{"compound": "otherwise clean (10-10)-oriented AlN surface", "system": "reaction H* + H* → H2(g) (recombinative desorption) at two top atoms that surface each other across a trough (Al-H and N-H), 1.23 nm² cell", "method": "r²SCAN+rVV10", "Bader charge on the reacting Al atom in the transition state [e]": 2.46, "Bader charge on the reacting N atom in the transition state [e]": -2.34}
{"compound": "bare Ru(0001)", "system": "reaction AlCl3 → AlCl2* + Cl* at a full inhibitor layer of (dimethylamino)trimethylsilane (bound by SiMe3(NMe2) → SiC5H14N* + ½ H2; 1.9 per nm²), 1.57 nm² cell", "method": "r²SCAN+rVV10", "remark": "the inhibitors move aside, over an unknown barrier", "Bader charge on the reacting Al atom in the transition state [e]": 2.10, "Bader charge on the reacting Cl atom in the transition state [e]": -0.64}
{"compound": "(110) RuAl with 4.0 Br nm⁻² on its terrace", "system": "etch step *AlBr + *Br → AlBr2(g) (the Al is an adatom, and takes Br from the terrace), 1.00 nm² cell", "method": "r²SCAN+rVV10", "remark": "other bonds change too; r2SCAN+rVV10's magnetism here may be an artefact; the saddle may be that of another motion", "Bader charge on the reacting Al atom in the transition state [e]": 2.06, "Bader charge on the reacting Br atom in the transition state [e]": -0.79}
{"compound": "amorphous Al2O3 surface bearing 7.2 OH groups per nm²", "system": "reaction MoCl5 → MoCl4* + Cl* at a full inhibitor layer of butyl(dimethylamino)dimethylsilane (bound by SiMe2(nBu)(NMe2) + H* → SiC6H15* + C2H7N; 2.7 per nm²), less one molecule per cell,, 1.11 nm² cell", "method": "r²SCAN+rVV10", "remark": "an unconfirmed saddle; one patch of a glass that a learned potential made; the reference layer relaxed to a lower form; the slab has a lower form", "Bader charge on the reacting Al atom in the transition state [e]": 2.59, "Bader charge on the reacting O atom in the transition state [e]": -1.36, "Bader charge on the reacting Mo atom in the transition state [e]": 2.10, "Bader charge on the reacting Cl atom in the transition state [e]": -0.69}
{"compound": "sixfold-coordinated site on the α-AlF3 (01-12) surface", "system": "ligand transfer F* + GeCl4 → Cl* + GeFCl3, which hands Cl to a top Al atom (originally bonded to 6 F), 1.92 nm² cell", "method": "r²SCAN+rVV10", "remark": "the saddle may be that of another motion", "Bader charge on the reacting Al atom in the transition state [e]": 2.66, "Bader charge on the reacting F atom in the transition state [e]": -0.89, "Bader charge on the reacting Ge atom in the transition state [e]": 1.97, "Bader charge on the reacting Cl atom in the transition state [e]": -0.54}
{"compound": "clean GaN(10-10)", "system": "reaction NH3(g) → NH2* + H* (dissociative adsorption; NH2 goes to the Al atom and H to the N atom) at two bonded surface atoms (bare Al and bare N), 1.32 nm² cell", "method": "r²SCAN+rVV10", "Bader charge on the reacting Al atom in the transition state [e]": 2.50, "Bader charge on the reacting H atom in the transition state [e]": 0.48}
{"compound": "α-cristobalite SiO2(101) with 4.9 single Si-OH groups per nm²", "system": "reaction O-AlEt2* + H2O + H2O → O-AlEt(OH)* + C2H6 + H2O (co-reactant's ligand exchange; following O-H* + AlEt3 → O-AlEt2* + C2H6; the grafted Al is bonded to one O and one OH of the surface), 1.63 nm² cell", "method": "r²SCAN+rVV10", "Bader charge on the reacting Al atom in the transition state [e]": 2.48, "Bader charge on the reacting C atom in the transition state [e]": -0.69}
{"compound": "amorphous Si3N4 with surface densities of 4.3 NH2 and 4.3 NH per nm²", "system": "reaction N-H* + AlEt3 → N-AlEt2* + C2H6 (AlEt3 = triethylaluminium), 1.16 nm² cell", "method": "r²SCAN+rVV10", "remark": "one patch of a glass that a learned potential made; the slab has a lower form", "Bader charge on the reacting Al atom in the transition state [e]": 2.42, "Bader charge on the reacting C atom in the transition state [e]": -0.57}
{"compound": "bare W(110)", "system": "reaction AlCl3 → AlCl2* + Cl* at a full inhibitor layer of aniline (bound by aniline → C6H6N* + ½ H2; 2.0 per nm²), 1.48 nm² cell", "method": "r²SCAN+rVV10", "Bader charge on the reacting Al atom in the transition state [e]": 1.88, "Bader charge on the reacting Cl atom in the transition state [e]": -0.70}